First-principles data

compound  space group  method  result  observed
KCu2InCl8  P-1  r2SCAN+rVV10 shifted to the HSE06 gap  refractive index at long wavelengths 1.77; electronic permittivity 3.13; refractive index at 589 nm 1.83; birefringence at long wavelengths 0.179; birefringence at 589 nm 0.235; Abbe number 14  -
NaSr2LaTi4O12  P-42m, tetragonal  r2SCAN shifted to the HSE06 gap  refractive index at long wavelengths 2.24; electronic permittivity 5.03; refractive index at 589 nm 2.33; birefringence at long wavelengths 0.013; birefringence at 589 nm 0.014; Abbe number 18  -
potassium lithium rhodium fluoride K2LiRh3F12  R-3m, rhombohedral  r2SCAN shifted to the HSE06 gap  refractive index at long wavelengths 1.66; electronic permittivity 2.75; refractive index at 589 nm 1.70; birefringence at long wavelengths 0.036; birefringence at 589 nm 0.064; Abbe number 19  -
RbNbSBr4  C2, monoclinic  r2SCAN+rVV10 shifted to the HSE06 gap  refractive index at long wavelengths 2.18; electronic permittivity 4.75; refractive index at 589 nm 2.35; birefringence at long wavelengths 0.130; birefringence at 589 nm 0.144; onset of direct absorption at 1 per μm 2.78 eV  -
Rb2Ba3Cu2Sb2S10  C2/m, monoclinic  r2SCAN+rVV10 shifted to the HSE06 gap  refractive index at long wavelengths 2.38; electronic permittivity 5.66; refractive index at 589 nm 2.57; birefringence at long wavelengths 0.263; birefringence at 589 nm 0.322; onset of direct absorption at 1 per μm 2.39 eV  -
MnFeSiO4  Pnma  r2SCAN+U shifted to the HSE06 gap  refractive index at long wavelengths 1.81; electronic permittivity 3.27; refractive index at 589 nm 1.84; birefringence at long wavelengths 0.026; birefringence at 589 nm 0.028; Abbe number 39  refractive index = 1.84 (olivine, at 589 nm, middle principal value)
calcium tin germanide Ca6Sn2Ge  P-62m, hexagonal  r2SCAN shifted to the HSE06 gap  refractive index at long wavelengths 4.43; electronic permittivity 19.6; refractive index at 589 nm 4.23; birefringence at long wavelengths 1.467; birefringence at 589 nm 0.270; onset of direct absorption at 1 per μm 0.34 eV  -
francium thallium palladium fluoride Fr2TlPdF6  Fm-3m, cubic  r2SCAN shifted to the HSE06 gap  refractive index at long wavelengths 1.95; electronic permittivity 3.80; refractive index at 589 nm 2.03; onset of direct absorption at 1 per μm 1.82 eV; calculated onset above band gap 0.20 eV; onset of direct absorption at 10 per μm 2.01 eV  -
GeNb2O6  C2/c, monoclinic  r2SCAN shifted to the HSE06 gap  refractive index at long wavelengths 2.39; electronic permittivity 5.71; refractive index at 589 nm 2.55; birefringence at long wavelengths 0.194; birefringence at 589 nm 0.294; Abbe number 8.9  -
actinium platinum bromide AcPtBr  P-3m1, trigonal  r2SCAN+rVV10 shifted to the HSE06 gap  refractive index at long wavelengths 3.50; electronic permittivity 12.3; refractive index at 589 nm 3.47; birefringence at long wavelengths 1.204; birefringence at 589 nm 1.282; onset of direct absorption at 1 per μm 1.37 eV  -
sodium barium actinium telluride NaBa2AcTe4  P2/m, monoclinic  r2SCAN+rVV10 shifted to the HSE06 gap  refractive index at long wavelengths 2.42; electronic permittivity 5.83; refractive index at 589 nm 2.67; birefringence at long wavelengths 0.060; birefringence at 589 nm 0.090; onset of direct absorption at 1 per μm 2.52 eV  -
gadolinium indium oxide Gd3In5O12  Ia-3d, cubic  r2SCAN shifted to the HSE06 gap  refractive index at long wavelengths 2.00; electronic permittivity 3.98; refractive index at 589 nm 2.05; Abbe number 26; onset of direct absorption at 1 per μm 3.71 eV; calculated onset above band gap 0.32 eV  -
barium calcium zinc oxide BaCaZnO3  Cmcm, orthorhombic  r2SCAN shifted to the HSE06 gap  refractive index at long wavelengths 1.89; electronic permittivity 3.58; refractive index at 589 nm 1.93; birefringence at long wavelengths 0.046; birefringence at 589 nm 0.049; Abbe number 33  -
KCeTeBr2  Cmcm  r2SCAN+rVV10 shifted to the HSE06 gap  refractive index at long wavelengths 2.01; electronic permittivity 4.05; refractive index at 589 nm 2.12; birefringence at long wavelengths 0.179; birefringence at 589 nm 0.255; onset of direct absorption at 1 per μm 2.89 eV  -
thallium gallium protactinium chloride TlGaPaCl6  P-31c, trigonal  r2SCAN+rVV10 shifted to the HSE06 gap  refractive index at long wavelengths 1.78; electronic permittivity 3.16; refractive index at 589 nm 1.81; birefringence at long wavelengths 0.054; birefringence at 589 nm 0.058; Abbe number 35  -
Co2(OH)3Cl  C2/m, monoclinic  r2SCAN+U shifted to the HSE06 gap  refractive index at long wavelengths 1.73; electronic permittivity 2.99; refractive index at 589 nm 1.75; birefringence at long wavelengths 0.018; birefringence at 589 nm 0.019; Abbe number 46  -